DFT results

breyite (monocalcium silicate), Sc atom occupying a Ca lattice site (site 1 of 3), substituted fraction x = 1/6 by DFT (r2SCAN) -> unit-cell parameter a 6.586 Å, cell parameter along the b axis 6.660 Å, lattice parameter c 9.154 Å, ⟨d⟩ from the doped site to its 6 NNs 2.276 Å, relative variation of the volume per atom -1.917 %
TiRhCu4 [F-43m], Nb atom occupying a Ti lattice site, substituted fraction x = 1/4 by N12 -> energy of substitution 0.21 eV
RbLi2F3(100) [Immm], 9.6 Å thick film by DFT-PBEsol -> ionization potential (IP) 6.85 eV
TaW4Mo3 [Pmmm] by DFT (r2SCAN) -> unit-cell parameter a 3.175 Å, cell parameter along the b axis 4.493 Å, lattice parameter c 8.980 Å